Calculated properties

Zn on Zr's site in amorphous Ni50Zr50, mean over sites by RPBE on r2SCAN geometries (remark: the same calculation in r2SCAN missed its lab check; a learned potential made the glass; only 1 site gave a value; sites were chosen for an easy hop of the host's atom) → activation energy of the vacancy hop relative to Zr's own (barrier difference less binding) 0.26 eV
Mg on Zr's site in amorphous Ru50Zr50, mean over sites by PBEsol on r2SCAN geometries (remark: the same calculation in r2SCAN missed its lab check; a learned potential made the glass; only 1 site gave a value; sites were chosen for an easy hop of the host's atom) → activation energy of the vacancy hop relative to Zr's own (barrier difference less binding) -0.10 eV
Bi-for-Zr substitution in amorphous Ni₅₀Zr₅₀, average over sites by r²SCAN (remark: this method missed its lab check; a learned potential made the glass; only 2 sites gave a value; sites were chosen for an easy hop of the host's atom) → activation energy of the vacancy hop relative to Zr's own (barrier difference less binding) -0.06 eV